Computed values

crystal; system; theory; remark; ⁶⁹Ga quadrupole coupling constant [MHz]; spin density integrated over the atom's Voronoi cell [electrons]
alpha-gallium(III) nitride; Sc–F complex (Sc_Ga–F_i), charge 0, spin 1/2, about Cs symmetry, nucleus: Ga with 4 N at 1.89 to 1.96 Å, 1.89 Å from the atom with the most spin; r2SCAN on HSE06 geometries; this charge is never the stable one; 17.5; -0.004